* the 180° domain wall on (010) in polar orthorhombic (Pca21) ZrO2, with the tetragonal pattern reversed and the polar layers shifted by half a cell, strained across the polar axis by 0% along a and +1.5% along b: r2SCAN+rVV10 mean Zr bond length inside a domain 2.167 Å, Zr mean bond length (domain wall) 2.167 Å, d_mean(Zr) at the domain-wall-motion transition state 2.201 Å